DFT results

Au4MoO4 (space group I4/mmm)
functional: r²SCAN
density: 9.91 g/cm³
energy above competing phases: 269 meV/atom
cohesive energy: 4.09 eV/atom
states at Fermi level: 0.22 per eV per atom

Nb₄Mn₂Ge (space group Cmmm), double counting: fixed, bands: r2scan, kelvin: 600
functional: r²SCAN+DMFT at 600 K with a fixed double counting, paramagnetic
paramagnet's gap by DMFT: 0.0 eV
paramagnet's largest lasting local moment along one axis by DMFT: 0.80 μB
largest instantaneous local moment along one axis by DMFT: 2.18 μB